First-principles data

compound & case & theory & remark & result \\
\hline
MoSi2(10-11) surface reaction SiBr3N(CH3)2* → SiBr2N(CH3)2* + Br* (hexagonal crystal structure, Si-terminated slab) & - & r2SCAN+rVV10//rev-vdW-DF2 & not checked against measurements; the surface itself rearranges & ΔE of reaction with adsorbates at infinite separation -1.51 eV \\
reaction Mo(Cp)* + H* → Mo* + CpH* on Mo(111) & - & RPBE//rev-vdW-DF2 & this method puts whole depositions too far uphill & ΔE of reaction with adsorbates at infinite separation 1.51 eV \\
reaction Ru(C2H5)Cp(CO)2* → RuCp(CO)2* + C2H5* on Ru(10-11) & - & rev-vdW-DF2 & this method puts whole depositions too far uphill & ΔE of reaction with adsorbates at infinite separation -1.48 eV \\
amorphous SiN:H network in which H makes up 20% of the atoms (Si44N62H26 cell) & reaction Si-N + CH3OH → Si-OCH3 + H-N of one molecule with one Si-N bond, at one 1.76 Å bond picked as typical, with the attacked Si bonded to 4 N, and the leaving N to 1 H and 2 Si at angles of 103° and 121° to the bond & rev-vdW-DF2 on r2SCAN+rVV10 geometries & the same calculation in r2SCAN+rVV10 missed its lab check on reaction energies; the glass is a bond-switching model; the attacked bond doesn't fully break & energy of reaction from the separated gas molecule and glass, negative when energetically favored 1.96 eV \\
H transfer from adsorbed cyclo[C(CH2CH3)CH2CH2CH2CH2] to the Si-terminated IrSi(011) surface (indexed with b < a < c) to form adsorbed cyclo[C(CH2CH3)CH2CH2CH2CH] & - & RPBE//rev-vdW-DF2 & not checked against measurements & ΔE of reaction with adsorbates at infinite separation 0.38 eV \\
borophosphosilicate glass (BPSG) with 3 B and 2 P atoms per 14 Si atoms (Si28B6P4O75 cell) & reaction B-O + HF → B-F + H-O of one molecule with one B-O bond, at one 1.35 Å bond picked as typical, with the attacked B bonded to 3 O, and the leaving O to 1 B and 1 Si at an angle of 142° to the bond & r2SCAN on r2SCAN+rVV10 geometries & the same calculation in r2SCAN+rVV10 missed its lab check on reaction energies; the glass is a bond-switching model & energy of reaction from the separated gas molecule and glass, negative when energetically favored -0.27 eV \\
SiH2F* → SiH2* + F* on the Si-terminated NbSi2(10-12) surface & - & rev-vdW-DF2 & not checked against measurements & ΔE of reaction with adsorbates at infinite separation -0.14 eV \\
reaction CH3OH* → CH3* + OH* on Ir(111) precovered with 1.9 (EtCp) per nm² & 1.61 nm² cell & RPBE//rev-vdW-DF2 & not checked against measurements & ΔE of reaction with adsorbates at infinite separation -0.16 eV \\
BF3* → BF2* + F* on Rh(111) & - & RPBE//rev-vdW-DF2 & not checked against measurements & ΔE of reaction with adsorbates at infinite separation 1.24 eV \\
clean Co(0001) & reaction Hf(NMe2)4 → C8H23HfN4* + H* (by C-H scission; Hf(NMe2)4 = tetrakis(dimethylamido)hafnium) at a full inhibitor layer of (dimethylamino)trimethylsilane (bound by SiMe3(NMe2) → SiC5H14N* + ½ H2; 2.0 per nm²), less one molecule per cell,, 1.47 nm² cell & rev-vdW-DF2//r2SCAN+rVV10 & not checked against measurements & reaction energy before product desorption, relative to the separated reactants -1.66 eV \\
reaction Al(CH3)(Cp)* → Al(Cp)* + CH3* on Al-terminated γ-TiAl(110) & - & rev-vdW-DF2 & this method puts whole depositions too far uphill & ΔE of reaction with adsorbates at infinite separation 0.03 eV \\
amorphous Si3N4 with 4.3×10¹⁴ cm⁻² NH2 and 4.3×10¹⁴ cm⁻² NH & reaction [C5H9O2]* + MoCl5 → Cl* + [C5H9O2]MoCl4 at a full inhibitor layer of pivalic acid (bound by tBuCOOH + NH2* → C5H9O2* + NH3; 3.4 per nm²), less one molecule per cell,, 1.16 nm² cell & HSE06-D3(BJ)//r2SCAN+rVV10 & not checked against measurements; its edge-sharing tetrahedra may be unusually reactive; one patch of a glass that a learned potential made; the slab has a lower form & reaction energy before product desorption, relative to the separated reactants -0.61 eV; energy of the separated products relative to the separated reactants 0.04 eV \\
Cl-covered Si(001)-2×1 with rebonded SB steps & reaction SiH2(g) + Cl* → SiH2Cl* (insertion in a surface bond) at a surface Si atom that is rebonded to a step, 4.73 nm² cell & rev-vdW-DF2//r2SCAN+rVV10 & not checked against measurements; a structure isn't fully relaxed; other bonds change too; the product isn't quite the equation's & reaction energy from separated reactants to product -1.14 eV \\
Si30B8O72 model of borosilicate glass with four B for every 15 Si & reaction B-O + H2O → B-OH + H-O of one molecule with one B-O bond, at one 1.36 Å bond picked for a low transition state, with the attacked B bonded to 3 O, and the leaving O to 1 B and 1 Si at an angle of 141° to the bond & r2SCAN+rVV10 & this method missed its lab check on reaction energies; the glass is a bond-switching model & energy of reaction from the separated gas molecule and glass, negative when energetically favored -0.61 eV \\
WOBr3* → WOBr2* + Br* on W(110) & - & RPBE//rev-vdW-DF2 & this method puts whole depositions too far uphill; a bond is so stretched that an adsorbate may be little more than its pieces & ΔE of reaction with adsorbates at infinite separation -0.28 eV \\
amorphous HfO2 with 6.7 OH/nm² & reaction [C4H10O3P]* + Ru(tmm)(CO)3 → [C4H10O3P]Ru(tmm)(CO)2* + CO (Ru(tmm)(CO)3 = tricarbonyl(trimethylenemethane)ruthenium) at a full inhibitor layer of butylphosphonic acid (bound by BuPO3H2 + OH* → PC4H10O3* + H2O; 3.3 per nm²), less one molecule per cell,, 1.19 nm² cell & ωB97M-V//r2SCAN+rVV10 & not checked against measurements; one patch of a glass that a learned potential made; the separated products may be too high & energy of the separated products relative to the separated reactants 0.47 eV \\